First-principles data

A15 V3Al
functional: DFT (PBE)
remark: doubtful
density of electronic states g(E) within roughly 0.4 eV on either side of the Fermi level: 1.467 states/eV per atom
DOS spin polarization near EF: -4.38 %

Cu2InGaO4 (space group P-3m1), neutral In vacancy, 32-atom cell, from the pure elements
functional: DFT (PBE)
defect formation enthalpy ΔHf: 5.2 eV

TaMoS4 (space group P-6m2), Cl substituting for S (next to 3 Ta), under -1% of biaxial strain in the (0001) plane, 6.25% Cl
functional: PBE+D3(BJ)
cell parameter a: 3.194 angstrom
length of lattice vector c: 12.10 angstrom
average bond length at the dopant site (3 nearest neighbors): 2.529 angstrom
change in average atomic volume: 0.562 %

4H-Cu (space group P63/mmc), (10-10) surface, 4.5 Å film
functional: DFT-LDA
remark: doubtful: the k-mesh, or the interpolation on it, may be too coarse
density of electronic states g(E) within roughly 0.2 eV on either side of the Fermi level: 0.349 states/eV per atom

KRbAgAlF6 (space group F-43m, cubic)
functional: PET-MAD-S 1.6 (machine-learned potential)
shear modulus (VRH average): 19.20 GPa
Young's modulus (Voigt–Reuss–Hill average): 51.76 GPa
highest zone-center phonon frequency of the computed cell: 566.2 cm-1
VRH Poisson's ratio: 0.348
polycrystalline longitudinal sound velocity: 4.450 km/s
aggregate shear-wave velocity VS: 2.149 km/s

CaBe2As2 (space group P-3m1), (11-20) surface, 5.7 Å film
functional: optB86b-vdW
conduction band minimum below the vacuum level: 3.6 eV

Al3GaO6 (space group R3)
functional: DFT (PBE)
remark: doubtful: it includes the strain energy of another functional's geometry
formation energy per atom: -2.6 eV per atom

half-Heusler HfPtGe(110) surface, 10.8 Å thick film
functional: DFT (PBEsol)
mean nearest-neighbor separation: 2.585 angstrom
film thickness t from the outermost nuclear positions: 8.670 angstrom
closest atom–atom distance: 2.518 angstrom

cuprous oxide (Cu2O) (space group Pn-3m, cubic), (111) surface plane, 4.9 Å thick film
functional: PBE+U
conduction band minimum below the vacuum level: 4.4 eV
experiment: Cu2O (cuprite, Pn-3m): electron affinity = 3.1 eV (300 K, approximate)

LuAgSe2(001) surface (space group P212121, orthorhombic), 20.1 Å thick film
functional: HSE06@PBE
computed band gap: 2.2 eV

Ba4I7Cl (space group Pm)
functional: r2SCAN meta-GGA
B0: 21 GPa

chalcopyrite copper gallium sulfide(110) surface, 7.6 Å thick film
functional: DFT (PBE)
mean nearest-neighbor separation: 2.252 angstrom
film thickness t from the outermost nuclear positions: 6.341 angstrom
closest atom–atom distance: 2.194 angstrom

nickel monosilicide (NiSi) (space group Pmmn, orthorhombic), neutral V_Ni center, 32-atom cell, Si-rich growth conditions
functional: r2SCAN meta-GGA
defect formation enthalpy ΔHf: 1.0 eV

indium arsenide (InAs), (001) thin film, ~14 Å thick, outermost As replaced by N
functional: DFT-LDA
electron work function: 4.9 eV

ordered Hf0.25Zr0.5Ti0.25O2 (space group Cmmm, orthorhombic), neutral Ti_Zr center, relative to the pure elements, supercell of 24 atoms
functional: DFT (PBE)
remark: doubtful: it includes the strain energy of another functional's geometry
defect formation enthalpy ΔHf: 1.0 eV

NiAgIn4 (space group I422), (100) surface, 6.8 Å film
functional: DFT (PBEsol)
remark: doubtful: it includes the strain energy of another functional's geometry
surface energy: 0.7 J/m2

RbTiPBr2 (space group P-6m2, hexagonal)
functional: DFT (PBEsol)
remark: without LO-TO splitting
ω_max(Γ): 324 cm-1

Zn4SSeTe2 (space group Cm), neutral O interstitial, 32-atom cell
functional: DFT (PBE)
maximum atomic displacement in the host lattice: 0.793 angstrom

SnPtS2Se2 (space group P2/m), neutral Pt-on-Se antisite, 24-atom cell
functional: r2SCAN+D3(BJ)
average outward breathing displacement of the defect's nearest neighbours: -0.113 angstrom
maximum atomic displacement in the host lattice: 0.271 angstrom

Zr3Si2 (space group P4/mbm, tetragonal)
functional: DFT (PBE)
formation energy per atom: -0.9 eV per atom
experiment: formation enthalpy = -92 kcal/mol (tetragonal)

NbMoS4 (space group C2/m, monoclinic), two-dimensional crystal, 1L
functional: PBE+D3(BJ)
mean nearest-neighbor separation: 2.422 angstrom
thickness between the outermost atoms: 3.140 angstrom
cell parameter a: 3.243 angstrom
unit-cell parameter b: 5.623 angstrom

HfTaNbC3 (space group I4mm, tetragonal)
functional: RPBE
density of electronic states g(E) within roughly 0.4 eV on either side of the Fermi level: 0.318 states/eV per atom

antifluorite potassium sulfide(111) surface, 16.6 Å thick film
functional: vdW-DF-cx
remark: doubtful: it includes the strain energy of another functional's geometry
surface energy: 0.3 J/m2

B3As2Sb (space group Imm2), (100) surface, 6.9 Å film
functional: HSE06@PBE
computed band gap: 1.2 eV

Ga3NAs2 (space group I-4m2, tetragonal)
functional: RPBE
computed band gap: 0.0 eV

CdZnSeTe (space group R3m), (11-20) surface, 6.6 Å film
functional: HSE06@PBE
IP: 6.0 eV

Pt3PdBi8 (space group R-3, rhombohedral)
functional: PET-OMat-S (machine-learned potential)
elastic stiffness constant C44: 19.36 GPa
VRH Poisson's ratio: 0.386
polycrystalline longitudinal sound velocity: 2.708 km/s
aggregate shear-wave velocity VS: 1.168 km/s
Debye temperature from elastic wave velocities: 131.6 K

In2Al2AsP2Sb (space group Pm)
functional: DFT (PBEsol)
density ρ: 4.408 g/cm3
mean nearest-neighbor separation: 2.479 angstrom
cell parameter a: 7.204 angstrom
unit-cell parameter b: 4.169 angstrom
length of lattice vector c: 7.218 angstrom
conventional unit-cell parameter β: 109.6 deg

ordered K0.5Na0.5Ta0.5Nb0.5O3 (space group F-43m, cubic)
functional: DFT (PBEsol)
density ρ: 5.742 g/cm3
mean nearest-neighbor separation: 2.147 angstrom
cell parameter a: 7.935 angstrom
mean K–neighbor distance (12 nearest neighbors): 2.805 angstrom
mean Na–neighbor distance (12 nearest neighbors): 2.805 angstrom

Mg3S2Se (space group P-3m1, trigonal), As_Se center, 1/4 substitution
functional: HSE06 hybrid DFT
remark: doubtful
net spin magnetization integrated over the cell: 0.000 μB
largest local magnetic moment (spin contribution): 0.000 μB

alpha-alumina, Ti_Al center, 1/16 substitution
functional: r2SCAN meta-GGA
net spin magnetization integrated over the cell: 1 μB
largest local magnetic moment (spin contribution): 0.883 μB

ordered InP0.5Sb0.5, (11-20) thin film, ~8 Å thick, indexed on the ordered crystal's axes, outermost P replaced by As
functional: DFT (PBEsol)
electron work function: 4.1 eV